Q: What does DFT (LDA) give for kesterite AgCuZnSnSe4 (remark: doubtful: it includes the strain energy of another functional's geometry)?
A: The formation energy is -0.31 eV/atom.

Task: estimate the DFT-HSE06 result for CaMgAl (space group Imma).
Answer: formation energy -0.19 eV/atom

Task: estimate the DFT-PBEsol result for In7P6Sb (space group R3m).
Answer: formation energy -0.16 eV/atom

Q: What does r2SCAN+rVV10 give for GeInSbSe (space group P3m1)?
A: The formation energy is -0.27 eV/atom.

Task: estimate the RPA@r2SCAN result for Sc2InN3 (space group P-3m1).
Answer: formation energy -1.34 eV/atom

Q: What does DFT-PBEsol give for NbCoCuAl (space group F-43m)?
A: The formation energy is -0.30 eV/atom.

Q: What does MACE-MPA-0 (machine-learned potential) give for MgSn3S2Se2 (space group R3m)?
A: The formation energy is -0.61 eV/atom.

Q: What does SevenNet-0 (machine-learned potential) give for LaYPd2 (space group Amm2)?
A: The formation energy is -0.87 eV/atom.